alpha-PbO2-type SnO2 by DFT (PBEsol) => E_f -1.8 eV per atom [experiment: SnO2 (tetragonal, P42/mnm): formation enthalpy = -577.6 kJ/mol (298.15 K)]
monoclinic TaPtS4 (P2/m, #10) by r2SCAN+rVV10 (remark: doubtful: it includes the strain energy of another functional's geometry) => E_f -0.8 eV per atom